tetragonal WPdNi6 intermetallic [P4/mmm] / EAM (force field) / modulus of rigidity (Hill average) 44.80 GPa / Hill-averaged Young's modulus 124.1 GPa / C11 192.9 GPa / C12 185.4 GPa / C13 164.9 GPa / C33 209.9 GPa
tetragonal Na2SiMoN4 [I-4], +4.5% biaxial strain in the (001) plane, other dimensions held / HSE06 hybrid DFT / calculated energy gap 3.4 eV
α-Ta3Ge, on the lattice of Ta3Si / PET-MAD-S 1.6 (machine-learned potential) / bulk modulus 197 GPa
tetragonal SeO2 [P4_2/mbc] / DFT-LDA / calculated energy gap 3.4 eV
orthorhombic ZnSiP2 [Pna2_1], +0.75% uniaxial strain along [100] / r2SCAN meta-GGA / median energy of optical transitions 4.827 eV / strain energy E_s 0.495 meV/atom / uniaxial stress (tension positive) 1.171 GPa
tetragonal Mn5Fe2Ni7 intermetallic [P4/mmm] / HSE06 hybrid DFT / density of states N(E) averaged over approximately E_F ± 0.4 eV 0.211 states/eV per atom / degree of spin polarisation around E_F 13.39 % / largest on-site spin moment 4.110 Bohr magnetons
triclinic C12H24N2Se2 [P-1] / rVV10 / atomic volume 9 A^3/atom
Hg2Zn3S4Se [I-4m2] / HSE03 / calculated energy gap 1.5 eV
tetragonal potassium gallium lead sulfide KGaPbS4 [I-4] / SCAN / atomic volume 29 A^3/atom
orthorhombic In3GaN3Sb [Amm2] / r2SCAN+SOC / ΔE_f 0.1 eV/atom
hexagonal tungsten selenide WSe2 [P-6m2], +1.5% biaxial strain in the (0001) plane / TM / calculated minimum vertical band gap 1.439 eV; vs lab value: unstrained WSe2 (2H, P63/mmc): smallest direct gap = 1.78 eV (single crystal, 117 K, A exciton series limit, n = 2 to 5, thickness above 200 nm, exciton absorption series)
rhombohedral platinum silver fluoride PtAgF6 [R-3], at 8 GPa / r2SCAN meta-GGA / atomic volume 12 A^3/atom
orthorhombic HfZr2SiO8 [Pmmn] / HSE06 hybrid DFT / lowest photon energy hν with α ≥ 10 μm⁻¹ 5.585 eV / reflectance R at λ = 589 nm 11.75 % / refractive index at 589 nm 2.043 / extinction coefficient at 589 nm 0.000 / refractive index at 193 nm 2.738 / extinction coefficient at 193 nm 0.582
PbZrO3 [Pbam] / HSE06 hybrid DFT / calculated minimum vertical band gap 3.920 eV / harmonic mean of the directional hole effective masses 0.641 m₀
monoclinic magnesium cadmium zinc telluride Mg2CdZnTe4 [Cm] / r2SCANh / calculated energy gap 2.4 eV
Sr4Zn [I4/mmm] / GGA-PBEsol / C33 27.72 GPa / C44 12.73 GPa / ν_H 0.224 / longitudinal wave velocity of the polycrystalline aggregate 3.100 km/s / polycrystalline transverse sound velocity 1.849 km/s / elastic Debye temperature θ_D 175.6 K
Ba2CaB2O6 [R-3m] / MACE-MPA-0+D3(BJ) (machine-learned potential) / ΔE_f -3.1 eV/atom
orthorhombic Ni2CuAl5 intermetallic [Imm2] / AM05 (remark: doubtful: it includes the strain energy of another functional's geometry) / ΔE_f -0.3 eV/atom
rhombohedral vanadium chromium germanide V3Cr3Ge2 [R32] / DFT-LDA / density of states N(E) averaged over approximately E_F ± 0.2 eV 0.502 states/eV per atom
rhombohedral Sr2CaB6O12 [R-3], on the lattice of Ba2CaB6O12 / GGA-PBEsol / lowest photon energy hν with α ≥ 10 μm⁻¹ 6.588 eV / reflectance R at λ = 589 nm 7.156 % / refractive index at 589 nm 1.730 / extinction coefficient at 589 nm 0.000 / refractive index at 193 nm 2.233 / extinction coefficient at 193 nm 0.103
monoclinic C12H16CdN2S8 [C2/m] / r2SCAN+rVV10 (remark: doubtful) / harmonic mean of the directional hole effective masses 2.818 m₀
tetragonal Pd2Pt3Ni2 intermetallic [I4mm] / GGA-PBEsol / magnetic moment per atom 0.3 Bohr magnetons per atom
Cd3PtGa3Ge2 [P-62m] / WC (remark: doubtful) / density of states N(E) averaged over approximately E_F ± 0.2 eV 0.437 states/eV per atom
monoclinic Cd2SnGeP3As [Pc] / MACE-MPA-0 (machine-learned potential) / modulus of rigidity (Hill average) 18.11 GPa / Hill-averaged Young's modulus 48.92 GPa / highest phonon frequency at q = 0 for the cell used in the calculation 323.7 cm⁻¹ / energy relative to the P1 ordering 39.61 meV/atom / ν_H 0.350 / longitudinal wave velocity of the polycrystalline aggregate 4.094 km/s
triclinic C10H4O2S4 [P-1] / rVV10 (remark: doubtful) / harmonic mean of the directional hole effective masses 3.042 m₀
tetragonal KAlSiO4 [I-4], -1.5% biaxial strain in the (001) plane, other dimensions held / optB88-vdW / harmonic mean of the directional hole effective masses 2.447 m₀
orthorhombic Zn6SSe2Te3 [Pmm2] / GGA-PBEsol / polycrystalline transverse sound velocity 2.210 km/s / elastic Debye temperature θ_D 253.2 K
monoclinic lead mercury selenide Pb5HgSe6 [C2/m], +1.5% biaxial strain in the (001) plane, other dimensions held / HSE06 hybrid DFT / mean nearest-neighbour distance 2.964 Å / shortest Pb nearest-neighbour distance 2.983 Å / first-shell Pb bond distance (max.) 3.293 Å
trigonal MgCd3SSe3 [P3m1], -1.5% biaxial strain in the (0001) plane / HSE06 hybrid DFT / atomic volume 27 A^3/atom
rhombohedral SrAsH [R3m], +1.5% biaxial strain in the (0001) plane, other dimensions held / HSE06+BSE / median energy of optical transitions 3.855 eV
tetragonal YbPd2Pt intermetallic [P4/mmm], -0.8% biaxial strain in the (001) plane / r2SCAN meta-GGA (remark: doubtful) / unit-cell edge length c 4.056 Å / mean nearest-neighbour distance 2.873 Å / shortest Yb nearest-neighbour distance 2.873 Å
rhombohedral Ba2LaSbO6 [R-3], -1.5% biaxial strain in the (0001) plane, other dimensions held / HSE06@PBE / calculated energy gap 6.2 eV